DFT results

Within RPBE on rescaled r²SCAN geometries, an unsupported (101) film with a thickness of 0.59 nm, made of tetragonal Mo1 Si2 [I4/mmm, #139] (atomic layers: 6, termination: Si on Mo (both surfaces), as-cut outer layer spacing: 0.99 Å, adsorbate: H (ordered, top surface), coverage: 7.4 atoms/nm²) is found to have a N(E$_F$) per atom of the conductor of 0.401 states/(eV atom). An unsupported (100) film with a thickness of 0.41 nm, made of cubic Au [Fm$\bar{3}$m, #225] (2 ML thick) was studied in PBEsol + non-self-consistent spin-orbit coupling on rescaled r²SCAN geometries, where its N(E$_F$) equals 0.351 states/(eV atom). Within LDA on PBEsol geometries, randomly distributed substitutional P on Si sites in cubic Co1 Si1 [P2$_1$3, #198] (24% of Si sites, equivalent to 12.0 per 100 total lattice sites) is found to have a N(E$_F$) of 0.52 states/(eV atom). Within LDA on PBEsol geometries, randomly distributed substitutional C on N sites in trigonal N1 Ta2 [P$\bar{3}$m1, #164] (36% of N sites, equivalent to 12.1 per 100 total lattice sites) is found to have a N(E$_F$) of 0.36 states/(eV atom). Within PBEsol on rescaled r²SCAN geometries, a free-standing 1.28 nm diameter [010] nanowire of NiSi [Pnma] (36 atoms per repeat, as Ni18Si18) is found to have a N(E$_F$) of 0.448 states/(eV atom). A free-standing 0.67 nm thick (110) film of Mo [Im-3m] (3 atomic layers, with 7.1 N atoms/nm² adsorbed in an ordered layer on the top face) was studied in RPBE on rescaled r²SCAN geometries, where its N(E$_F$) per atom of the conductor equals 0.761 states/(eV atom). Within PBEsol on rescaled r²SCAN geometries, an unsupported (110) film with a thickness of 1.05 nm, made of cubic Al1 Ru1 [Pm$\bar{3}$m, #221] (thickness: 5 atomic layers, adsorbate: H (ordered, top side only), coverage: 7.9 atoms/nm²) (remark: functionals differ widely on its moments) is found to have a N(E$_F$) per atom of the conductor of 0.830 states/(eV atom). A freestanding nanowire (growth direction [100], diameter 1.02 nm) of tetragonal As1 Nb1 [I4$_1$md, #109] (modeled as a periodic Nb$_8$As$_8$ cell of 16 atoms) was studied in RPBE on rescaled r²SCAN geometries (remark: partly reconstructed from the ideal cut), where its N(E$_F$) equals 0.503 states/(eV atom). Within r²SCAN on rescaled PBEsol geometries, a freestanding nanowire (growth direction [2$\bar{1}$$\bar{1}$0], diameter 0.98 nm) of hexagonal Co [P6$_3$/mmc, #194] (18 atoms/cell) (remark: a lower magnetic state may have been missed) is found to have a N(E$_F$) of 0.892 states/(eV atom). Within DFT (PBEsol), oxygen atoms inserted at random interstitial positions in orthorhombic Si2 Ti1 [Cmcm, #63] (concentration of 3.0 per 100 host sites) is found to have a N(E$_F$) of 0.31 states/(eV atom). An unsupported (110) film with a thickness of 1.14 nm, made of cubic Ni1 Si2 [Fm$\bar{3}$m, #225] (6 ML thick) was studied in PBEsol on rescaled r²SCAN geometries, where its N(E$_F$) equals 0.225 states/(eV atom). An unsupported (100) film with a thickness of 1.29 nm, made of cubic Al1 Ni1 [Pm$\bar{3}$m, #221] (9 atomic layers, Al-terminated on both sides, ordered O adlayer of 6.1 atoms/nm² on the top surface) was studied in r2SCAN meta-GGA, where its N(E$_F$) per atom of the conductor equals 0.419 states/(eV atom). Randomly distributed Ru vacancies in cubic Ru1 Si1 [Pm$\bar{3}$m, #221] (24% of Ru sites, equivalent to 11.8 per 100 total lattice sites) was studied in LDA on PBEsol geometries, where its N(E$_F$) equals 0.28 states/(eV atom). A freestanding nanowire (growth direction [001], diameter 0.76 nm) of orthorhombic Pt1 Si1 [Pnma, #62] (modeled as a periodic Pt$_9$Si$_9$ cell of 18 atoms) was studied in r2SCAN meta-GGA (remark: partly reconstructed from the ideal cut), where its electronic DOS per atom at the Fermi energy (smearing applied, Fermi energy in the bandgap) equals 0.108 states/(eV atom). Within PBEsol on rescaled r²SCAN geometries, a freestanding nanowire (growth direction [0001], diameter 0.59 nm) of hexagonal Mo1 P1 [P$\bar{6}$m2, #187] (modeled as a periodic Mo$_3$P$_3$ cell of 6 atoms) is found to have a N(E$_F$) of 0.144 states/(eV atom). Within PBEsol on rescaled r²SCAN geometries, a freestanding nanowire (growth direction [110], diameter 0.46 nm) of cubic Al [Fm$\bar{3}$m, #225] (3 atoms/cell) is found to have a N(E$_F$) of 0.939 states/(eV atom). Within PBEsol + non-self-consistent spin-orbit coupling on rescaled r²SCAN geometries, an unsupported (0001) film with a thickness of 1.85 nm, made of hexagonal C1 W1 [P$\bar{6}$m2, #187] (atomic layers: 13, termination: W on both faces) is found to have a N(E$_F$) of 0.187 states/(eV atom). Within RPBE on rescaled r²SCAN geometries, an unsupported (111) film with a thickness of 0.61 nm, made of cubic Co1 Si2 [Fm$\bar{3}$m, #225] (atomic layers: 6, termination: Si on Co (both surfaces), as-cut outer layer spacing: 0.77 Å, adsorbate: F (ordered, top surface), coverage: 8.2 atoms/nm²) is found to have a N(E$_F$) per atom of the conductor of 0.291 states/(eV atom). Randomly distributed substitutional Rh on Si sites in orthorhombic Rh1 Si1 [Pnma, #62] (6% of Si sites, equivalent to 3.0 per 100 total lattice sites) was studied in LDA on PBEsol geometries (remark: a cell changed shape, which a film might not allow), where its N(E$_F$) equals 0.41 states/(eV atom). A freestanding nanowire (growth direction [110], diameter 0.49 nm) of cubic Al1 Rh1 [Pm$\bar{3}$m, #221] (modeled as a periodic Al$_3$Rh$_3$ cell of 6 atoms) was studied in PBEsol + non-self-consistent spin-orbit coupling on rescaled r²SCAN geometries, where its electronic DOS per atom at the Fermi energy (smearing applied, Fermi energy in the bandgap) equals 0.0669 states/(eV atom). Randomly distributed substitutional Rh on Si sites in orthorhombic Rh2 Si1 [Pnma, #62] (19% of Si sites, equivalent to 6.2 per 100 total lattice sites) was studied in LDA on PBEsol geometries (remark: the perfect host distorts too), where its N(E$_F$) equals 0.98 states/(eV atom). A free-standing 0.65 nm diameter [001] nanowire of CuAl2 [I4/mcm] (11 atoms per repeat, as Al7Cu4) was studied in PBEsol on rescaled r²SCAN geometries (remark: partly reconstructed from the ideal cut), where its N(E$_F$) equals 0.401 states/(eV atom). Antisite mixing between the sublattices of tetragonal Al3 Ru2 [I4/mmm, #139] (long-range atomic order 0.90, ordered limit 1, random limit 0) was studied in LDA on PBEsol geometries (remark: run without spin, though such a defect may be magnetic), where its N(E$_F$) equals 0.38 states/(eV atom) and its total energy per atom referenced to the perfect lattice equals 0.085 eV/atom. Randomly distributed substitutional Si on Ta sites in cubic N1 Ta1 [Fm$\bar{3}$m, #225] (6% of Ta sites, equivalent to 2.9 per 100 total lattice sites) was studied in r²SCAN on PBEsol geometries (remark: the perfect host distorts too), where its N(E$_F$) equals 0.29 states/(eV atom).